GaN, N monovacancy neighboring an As dopant on a N site, charge 0, spin 1/2, about Cs symmetry, nucleus: Ga with 4 N at 1.94 to 1.96 Å, 5.56 Å from the atom with the most spin, mean of 2 alike; DD-PBE0 on HSE06 geometries; ⁶⁹Ga quadrupolar coupling constant C$_{Q}$: 6.22 MHz; N↑ − N↓ in the atom's Voronoi cell: 0.005 electrons
beta-Ga$_{2}$O$_{3}$, N dopant on an O site neighboring a C dopant on an O site, charge 0, spin 1/2, on the O site with 3 Ga at a mean 1.87 Å and the O site with 3 Ga at a mean 1.87 Å, about Cs symmetry, nucleus: Ga with 5 O at 1.95 to 2.21 Å and 1 C at 2.01 Å, 2.01 Å from the atom with the most spin; PBEsol on HSE06 geometries (remark: this charge is never the stable one); ⁶⁹Ga quadrupolar coupling constant C$_{Q}$: -40.6 MHz; N↑ − N↓ in the atom's Voronoi cell: -0.001 electrons